Simulation summary

Task: estimate the DFT (r2SCAN) result for Mg7PbGe4 (Cm, No. 8) (pair in the far arrangement).
Answer: density of states within about 0.4 eV of the Fermi level 0.220 states/eV per atom

Q: What does r2SCAN+D3(BJ) give for K3BP2 (110) (C2/c, No. 15) (t_film = 6.2 Å)?
A: The electron affinity is 1.3 eV.